crystal, case, functional, remark, "log10 of the frequency factor in s⁻¹ at 25 °C, zero-point term included", "log₁₀ k (k in s⁻¹, from the reactant complex, 400 °C)", common logarithm of the rate per bond in s⁻¹ at sorption equilibrium with 1 bar of gas at 400 °C, "log10 of the frequency factor in s⁻¹ at 400 °C, zero-point term included", "log₁₀ k (k in s⁻¹, from the reactant complex, 900 °C)", common logarithm of the rate per bond in s⁻¹ at sorption equilibrium with 1 bar of gas at 900 °C
amorphous SiCN:H dielectric whose H atomic fraction is 39% (represented by Si36N22C28H54), "reaction Si-C + NH3 → Si-NH2 + H-C of one molecule with one Si-C bond, at one 1.85 Å bond picked as typical, with the attacked Si bonded to 1 N and 3 C, and the leaving C to 1 H and 3 Si at angles of 104°, 111° and 116° to the bond", transition-state theory on r2SCAN+rVV10, not checked against measurements; the glass is a bond-switching model; no tunnelling or back reaction, 10.5, -17.0, -19.2, 9.9, -5.7, -8.7